Computed values

gaseous SeOBr2, name: dibromooxoselenium by G0W0@ωB97X-D3(BJ)//ωB97X-D3(BJ) (remark: not checked against measurements) => electron binding energy of occupied level 10, numbered downward from the highest with degenerate levels taken together 21.3 eV, electron binding energy of occupied level 11, numbered downward from the highest with degenerate levels taken together 24.7 eV, electron binding energy of occupied level 12, numbered downward from the highest with degenerate levels taken together 25.7 eV, electron binding energy of occupied level 13, numbered downward from the highest with degenerate levels taken together 31.4 eV